First-principles data

- layered NbLiO2, Pb-on-Nb substitution, 1 in 8: r2SCAN+rVV10 (remark: doubtful: the moment doesn't fit the electron count, so bands are partly filled on this k-mesh) net spin magnetic moment per cell 0.875 μ_B, maximum site-projected spin moment 0.104 μ_B
- Pd7SnGe2 (I4/mmm), (100) surface, 8.0 Å film: r2SCAN calculated band-gap energy 0.00 eV
- Ag2YbSi2(1 0 0) slab (I4/mmm), 6.2 Å film: HSE06 (remark: doubtful) work function Φ 4.08 eV
- NiCo2Ru3 (P3m1): LDA (remark: doubtful: it includes the strain energy of another functional's geometry) formation energy 0.11 eV per atom
- Sb2Ga2STe5 (Cm): r2SCAN+D3(BJ) density 6.043 g/cm3, average nearest-neighbor distance 2.764 angstrom, lattice parameter a 20.95 angstrom, b lattice parameter 3.992 angstrom, cell length c 7.248 angstrom, β (conventional cell) 107.3 °
- YTe2(1 0 0) slab (P4/nmm), 11.0 Å film: r2SCAN+SOC work function Φ 5.45 eV
- BaGeAs (P-6m2): HSE06 (remark: doubtful: it includes the strain energy of another functional's geometry) formation energy -0.67 eV per atom
- Hf2SrBa2O7 (I4/mmm), neutral Hf-site vacancy, 24-atom cell, from the pure elements: PBEsol formation energy E_f 16.47 eV
- Ta6Ni7 (R-3m), (10-11) surface, 8.2 Å film: HSE06 mean density of states in a window of roughly ±0.2 eV centred on EF 0.676 states/eV per atom
- Mo4W5(1 0 0) slab (I4/mmm), 14.1 Å film: r2SCAN surface formation energy 4.09 J m⁻²
- HfMgO3(10-11) slab (R-3), 13.1 Å film: LDA E_vac − E_CBM 2.96 eV
- Pt2NiAl4 (R-3m): r2SCAN+rVV10 volume 14.7 Å^3/atom
- Zn2Pb3S5 (Cm), Sb-on-S substitution (site 3 of 5), 1 in 15: WC (remark: doubtful) net spin magnetic moment per cell 0.263 μ_B, maximum site-projected spin moment 0.034 μ_B
- ScYSe2 (P4/mmm), neutral antisite Se on the Sc sublattice, 32-atom cell: LDA mean density of states in a window of roughly ±0.4 eV centred on EF 0.539 states/eV per atom
- Al2GaB2P3N2 (Imm2): r2SCAN formation energy -0.26 eV per atom
- Sn8La2Mg (Cmmm): LDA mean density of states in a window of roughly ±0.4 eV centred on EF 0.503 states/eV per atom
- ThS2(1 1 0) slab (Fm-3m), 11.7 Å film: HSE06 calculated band-gap energy 2.60 eV
- Ni5Pt6Co (P4/mmm), neutral Pt-site vacancy (next to 2 Co, 6 Ni and 4 Pt), 48-atom cell: PBEsol mean density of states in a window of roughly ±0.4 eV centred on EF 1.432 states/eV per atom, spin polarisation near the Fermi level -41.23 %, net spin magnetic moment per cell 30.29 μ_B, maximum site-projected spin moment 2.017 μ_B
- Sn4PbSe5S (C2/m): r2SCAN density 6.078 g/cm3, average nearest-neighbor distance 2.846 angstrom, lattice parameter a 13.23 angstrom, b lattice parameter 5.850 angstrom, cell length c 8.250 angstrom, β (conventional cell) 108.4 °
- Ti2Zr2GeSi (P4mm), neutral antisite Si on the Ge sublattice, 24-atom cell: PBEsol mean density of states in a window of roughly ±0.4 eV centred on EF 0.826 states/eV per atom
- pyrite PdN2(1 1 0) slab, 5.1 Å film: LDA (remark: doubtful: it includes the strain energy of another functional's geometry) surface formation energy 0.08 J m⁻²
- SrTcO3, (110) film, about 10 Å thick (on the ordered crystal's own axes), with S for the outermost O: PBEsol VBM depth below vacuum 4.36 eV
- tolovkite (IrSbS), (0 0 1) slab, 12.1 Å film: HISS VBM depth below vacuum 5.58 eV
- Al4CuAg2(1 1 0) slab (Imm2), 11.3 Å film: r2SCAN work function Φ 4.35 eV